Computed values

formula  space group  case  theory  tensile surface stress averaged over directions [N/m]
La2Sc2O5  Imma  (011) surface, ending in half a plane of ScO2 over La  r²SCAN  -0.2
YSc2Te4(20-1) surface  C2/m, No. 12  Te-terminated, with Sc beneath  r2SCAN+rVV10  0.5
SmMn2Si2(001) surface  I4/mmm, No. 139  terminated by a half layer of Sm, with Si beneath  r²SCAN  1.2
Hf3Ge2(110) surface  P4/mbm, No. 127  terminated by a half layer of Hf2Ge2, with Ge beneath  r²SCAN  1.7
K3AsS4(011) surface  Pnma, No. 62  S-terminated, with KS beneath  r2SCAN+rVV10  -0.1
URuSb2  P4/nmm  (001) surface, ending in half a plane of Sb over U  r²SCAN  0.7
BaBi2O5(010) surface  Cmcm, No. 63  terminated by 3 O, with 2 Bi beneath  r²SCAN  1.3
Hg4Te2SeS(102) surface  I-42m, No. 121  Hg4Te2SeS-terminated, with Hg4Te2SeS beneath  r2SCAN+rVV10  0.4